[DFT-LDA] orthorhombic W2Mo (Cmcm), (0 1 0) facet, 13.3-Å-thick slab: DOS near E_F (about ±0.2 eV) = 0.656 states/eV per atom
[PET-OMat-S (machine-learned potential)] tetragonal Ti2TaNbCo12 (P4/mmm), point defect Mo_{Ti}, substituted fraction x = 1/4: energy of substitution = 0.9 eV
[DFT (PBEsol)] tetragonal calcium tungstate (I4_1/amd), point defect F_{O}, substituted fraction x = 1/24: cell spin magnetic moment = 1 μ_B
[DFT (PBEsol)] tetragonal Sc2MoO6 (P4_2/mnm): harmonic average of the effective mass of holes over crystal directions = 2.264 m_e, G_VRH = 84.05 GPa, VRH Young's modulus = 220.1 GPa, elastic stiffness constant C11 = 238.2 GPa, elastic stiffness constant C12 = 175.2 GPa
[DFT (PBEsol)] Sc4Ir2CuAgAl8 (Cm): cell volume per atom = 17 Å3/atom
[DFT (r2SCAN)] orthorhombic Zr2ZnAl (Amm2), (0 1 0) facet, 5.0-Å-thick slab: surface energy σ = 1.8 J m⁻²
[DFT (PBEsol)] trigonal Sn5Ge10Si (P3m1), point defect Sn_{i}^{0}, 48-atom simulation cell, with respect to the elemental phases (remark: doubtful: a label or description may not fit the structure that was computed): E_f = 1.0 eV
[DFT (r2SCAN)] perovskite YTiO3 (Pnma), point defect N_{O} (4-fold site), substituted fraction x = 1/24: cell spin magnetic moment = 7 μ_B, largest single-site spin moment (m_max) = 0.699 μ_B
[hybrid DFT (HSE06)] orthorhombic barium peroxide (Pnma): calculated band gap E_g = 4.2 eV
[DFT (PBEsol)] orthorhombic FeB4O7 (Cmcm), point defect Al_{Fe}, substituted fraction x = 1/4: energy of substitution = -2.7 eV
[HSEsol] cubic Cs2CeI6 (Fm-3m), (1 1 1) facet, 13.6-Å-thick slab: calculated band gap E_g = 1.9 eV
[mBJ] rhombohedral ScGa2CrO6 (R3): magnetic moment = 0.3 μB/atom
[DFT (r2SCAN)] trigonal niobium monosulfide (P-3m1), point defect Hf_{Nb}, substituted fraction x = 1/18: energy of substitution = -1.0 eV
[DFT (r2SCAN)] orthorhombic Y2FeIrGa4 (Amm2), (1 1 0) facet, 8.9-Å-thick slab (remark: not the ground state): magnetic moment = 0.3 μB/atom
[hybrid DFT (HSE06)] monoclinic K2Rh2Se3S (Cm): calculated band gap E_g = 1.9 eV
[MACE-MPA-0 (machine-learned potential)] cubic ZrScAl6 (Fm-3m): v_t (polycrystal) = 4.149 km/s, Debye temperature from elastic wave velocities = 530.1 K
[hybrid DFT (HSE06)] VTaC2, (100) film, ~13 Å thick, outermost V replaced by Nb: calculated band gap E_g = 0.0 eV
[DFT (PBEsol)] VIr3 (Pm-3m), In substituting for Ir, 1 in 24: DOS near E_F (about ±0.4 eV) = 0.724 states/eV per atom
[DFT (r2SCAN)] trigonal RbAg3Se2 (P-3m1): m_e* = 0.38 m_e
[r2SCAN+rVV10] orthorhombic gold(I) iodide (Fddd): unit-cell parameter a = 8.919 Å, unit-cell parameter b = 9.550 Å, unit-cell edge length c = 12.84 Å
[vdW-DF2] In5Ga3As8 (P3m1), neutral Ga-on-In antisite (site 3 of 3), 32-atom cell, from the pure elements (remark: doubtful: it includes the strain energy of another functional's geometry): E_f = -0.7 eV
[vdW-DF-cx] cubic LiScAuAl (F-43m), point defect Lu_{Sc}, substituted fraction x = 1/8 (remark: doubtful: it includes the strain energy of another functional's geometry): energy of substitution = 0.3 eV
[DFT-LDA] L12 MnPt3 (Pm-3m), (3 1 1) facet, 4.7-Å-thick slab: calculated band gap E_g = 0.0 eV
[DFT (r2SCAN)] La3As2S (P-3m1): DOS near E_F (about ±0.2 eV) = 0.324 states/eV per atom
[hybrid DFT (HSE06)] monoclinic Y6GaTe5 (C2/m), (0 1 0) facet, 6.4-Å-thick slab (remark: doubtful: it includes the strain energy of another functional's geometry): surface energy σ = 0.7 J m⁻²
[hybrid DFT (HSE06)] tetragonal Hf4TiN5 (I4/m), (1 1 0) facet, 5.0-Å-thick slab: DOS near E_F (about ±0.2 eV) = 0.370 states/eV per atom
[rev-vdW-DF2] In3Ga4Sb7 (P1), neutral Sb interstitial, 28-atom cell, from the pure elements (remark: doubtful: it includes the strain energy of another functional's geometry): E_f = 2.7 eV
[DFT (PBEsol)] cubic NbV2 (Fd-3m), point defect v_{Nb}^{0}, 24 atoms/cell (remark: doubtful: the average over energy may be far from the value at the Fermi level itself, and can even change the other way): DOS near E_F (about ±0.4 eV) = 1.331 states/eV per atom
[DFT (r2SCAN)] monoclinic BiTeS (C2/m), (1 1 0) facet, 12.3-Å-thick slab (remark: doubtful: it includes the strain energy of another functional's geometry): surface energy σ = 0.3 J m⁻²
[DFT (PBEsol)] TiFe2Rh, (110) film, about 8 Å thick, with Os for the outermost Fe: magnetic moment = 0.7 μB/atom
[rVV10] monoclinic NbMo3S8 (Cm), sheet, 2 layers thick: DOS near E_F (about ±0.2 eV) = 0.332 states/eV per atom
[hybrid DFT (HSE06)] monoclinic Hg3S2Se (Cc), (0 1 0) facet, 19.0-Å-thick slab: calculated band gap E_g = 0.8 eV